HSE06 run on V_O + 2 H near the a-HfO₂/a-SiO₂ interface, z = 5.5 Å into amorphous SiO₂, with z = 0 at interface 1 (remark: one site in one model; the passivant doesn't stay bonded at the defect; its depth differs with its charge; this method missed its lab check) finished: (+4/+2) charge transition level above the VBM of amorphous HfO₂ = 0.69 eV, (+2/0) charge transition level above the VBM of amorphous HfO₂ = 2.77 eV